First-principles data

At the r2SCAN hyperfine tensors level, the singly negative NV centre in zinc-blende SiC with a lattice strain of (+2, +2, +2)% and a nuclear spin bath of 2.7% ¹³C and 7% ²⁹Si shows a nuclear-spin memory qubits per defect center of 1.42.